DFT results

formula; case; theory; remark; result
Al substituting for Ni at the coincidence interface of NiAl(110) with bcc Ta(110); 0.70 nm² per antisite atom, 2:3 coincidence of surface unit cells, 0° in-plane rotation, strain in Ta of 0.1% and 0.1%; DFT (r2SCAN); "not checked against measurements; an idealized interface, with no sites tried inside the Ta; the conductor would break within itself first"; surface segregation energy of an antisite defect in bulk NiAl to the NiAl fracture surface, negative if bound -1.19 eV
substitutional S on Al sites at the NiAl(110)/3C-SiC(111) interface (Si-terminated SiC); interfacial solute density of one atom per 1.16 nm², 10:14 surface cells in coincidence at 10.9°, SiC side strained by 1.4% and -0.6%; DFT (r2SCAN); "not checked against measurements; an idealized interface, with no sites tried inside the SiC"; E_seg^FS, substitutional solute from bulk NiAl to the NiAl fracture surface (negative = bound) -2.16 eV
atom of phosphorus replacing aluminum at the coincidence interface joining the (110) face of NiAl to the (0001) face of ruthenium; one impurity atom per 0.93 nm², near-coincidence match of 8:15 surface cells, in-plane rotation 30°, misfit accommodated by straining the ruthenium -0.2% and -2.2%; DFT (r2SCAN); "not checked against measurements; an idealized interface, with no sites tried inside the Ru; the conductor would break within itself first"; E_seg^FS, substitutional solute from bulk NiAl to the NiAl fracture surface (negative = bound) -1.10 eV
Al substituting for Ni at the coincidence interface of NiAl(110) with Ta-terminated WC-type TaN(0001); one antisite in an interface area of 1.51 nm², surface-cell ratio 13:20, relative rotation 16.1°, mismatch accommodated in TaN (1.5%, -0.6%); DFT (r2SCAN); "not checked against measurements; an idealized interface, with no sites tried inside the TaN; the host has moments that may be an artifact; the conductor would break within itself first"; surface segregation energy of an antisite defect in bulk NiAl to the NiAl fracture surface, negative if bound -1.25 eV
Cl replacing Al at the coincidence interface of NiAl(110) with O-terminated α-quartz SiO2(0001); interfacial solute density of one atom per 1.74 nm², 15:8 surface cells in coincidence at 30°, SiO2 side strained by 2.9% and 0.8%; DFT (r2SCAN); "not checked against measurements; an idealized interface, with no sites tried inside the SiO2; the partner has distorted; a lower, rearranged form isn't counted; the conductor would break within itself first; the fracture surfaces are metastable; the bare oxygen-rich face may have a lower form"; E_seg^FS, substitutional solute from bulk NiAl to the NiAl fracture surface (negative = bound) -6.55 eV